crystal & space group & case & method & remark & result & measured \\
\hline
hexagonal Ba3BO3As & #194 & neutral B vacancy defect, B-rich regime & r²SCAN+rVV10 & - & formation energy E_f 8.98 eV & - \\
orthorhombic GaV3N & #63 & - & r2SCAN & - & shear modulus 95 GPa; elastic modulus 236 GPa & - \\
rhombohedral InScO3 & #161 & - & HSE06 & - & net magnetic moment μ 0.00 μ_B/atom & - \\
Zr4Cu2In5 & P2/m & (100) surface & r2SCAN & - & surface energy per unit area 1.20 J/m² & - \\
Pu2In & P63/mmc & - & r2SCAN & - & shear modulus 26 GPa; elastic modulus 66 GPa & - \\
K3Ta3O6(BO3)2 & P-62m & (10-11) surface & r2SCAN & - & surface energy per unit area 1.19 J/m² & - \\
orthorhombic Au2Pt2Mg7 & #44 & - & r2SCAN & - & atomic volume 18.2 Å³ per atom & - \\
monoclinic ZrIn7Cu16O32 & #5 & - & r²SCAN+U & - & E_f -1.24 eV per atom & - \\
rhombohedral Y4Ba3O9 & #155 & - & r²SCAN+rVV10 & - & net magnetic moment μ 0.00 μ_B/atom & - \\
monoclinic Ga7Cu8SbO16 & #12 & - & r²SCANh & - & calculated band-gap energy (incl. SOC) 2.22 eV; mass per unit volume 6.27 g/cc; decomposition energy ΔE_d (compound minus competing phases) 90 meV atom⁻¹ & - \\
orthorhombic InCaI3 & #63 & - & r²SCAN+rVV10 & - & atomic volume 38.9 Å³ per atom & - \\
tetragonal SnMnCu2Te4 & #121 & - & r2SCAN & - & calculated band-gap energy 0.26 eV & - \\
Ni7GeC32O32 & R3 & - & r²SCAN+rVV10 & the magnetic order is undecided & net magnetic moment μ 0.03 μ_B/atom & - \\
triclinic Be6Cd23PbSe30 & #1 & - & HSEsol & - & calculated band-gap energy (incl. SOC) 1.34 eV; mass per unit volume 5.68 g/cc; decomposition energy ΔE_d (compound minus competing phases) 34 meV atom⁻¹ & - \\
NiSnF4 & P-1 & - & HSE06 & - & maximum local magnetic moment 1.76 μ_B; magnetisation μ_0M 0.00 T; energy by which FM order is favored over the best competing order -12 meV per magnetic atom & - \\
monoclinic Hg2MgTe3(101) slab & #9 & - & r²SCAN+rVV10 & - & surface energy per unit area 0.32 J/m² & - \\
acanthite silver sulfide & - & - & LDA & - & mass per unit volume 7.75 g/cc; decomposition energy ΔE_d (compound minus competing phases) 31 meV atom⁻¹ & density = 7.3 g/cm³ (293 to 298 K) \\
orthorhombic Fe4YGe2 & #58 & - & r2SCAN & - & E_f -0.30 eV per atom & - \\
tetragonal Ga10NiCe2(114) slab & #139 & - & r2SCAN & - & workfunction 4.13 eV & - \\
monoclinic V2CrLi3O6 & #12 & - & HSE06 & - & calculated minimum direct band gap 2.91 eV & - \\
Sr3CuAg2 & Pnma & - & r²SCAN+rVV10 & - & elongation of the equilibrium morphology 1.27; equilibrium morphology flatness 1.062; percentage area of the main crystallographic form in the equilibrium habit 42 %; Wulff-averaged surface energy 0.62 J/m²; nanoparticle formation energy (size 5 nm) -0.014 eV per atom; equilibrium crystal shape (ECS) sphericity Ψ 0.93 & - \\
tetragonal Pt5MnAs & #123 & - & r2SCAN & - & mass per unit volume 16.59 g/cc; decomposition energy ΔE_d (compound minus competing phases) -5 meV atom⁻¹; cohesive energy per atom 5.36 eV per atom; N(E_F) 0.40 per eV per atom & - \\
spinel Ir2CuS4 & - & - & r²SCAN+rVV10 & - & net magnetic moment μ 0.00 μ_B/atom & - \\
Mg2CdTeSe2 & Cc & - & r²SCAN+rVV10 & - & net magnetic moment μ 0.00 μ_B/atom & - \\
hexagonal Sn3Zn2O8 & #186 & - & r2SCAN & - & atomic volume 12.1 Å³ per atom & - \\
Cs2SnGe3O9 & P63/m & (0001) surface & r2SCAN & perhaps lowered by a distortion & surface energy per unit area 0.98 J/m² & - \\
rhombohedral Cu3CaS3 & #148 & - & r2SCAN & - & atomic volume 17.9 Å³ per atom & - \\
tetragonal Na16Rb7CsSb8Se32(301) slab & #121 & - & r2SCAN & perhaps lowered by a distortion & surface energy per unit area 0.30 J/m² & - \\
monoclinic Mn12Ge5 & #12 & - & r2SCAN & - & E_f -0.12 eV per atom & - \\
URh2Sn & Pnma & - & r2SCAN & - & incompressibility 145 GPa & - \\
orthorhombic Hf5Ge4 & #62 & - & OFR2 & - & atomic volume 18.3 Å³ per atom & - \\
tetragonal GaNi6Cr & #123 & - & r2SCAN & - & shear modulus 91 GPa; elastic modulus 237 GPa & - \\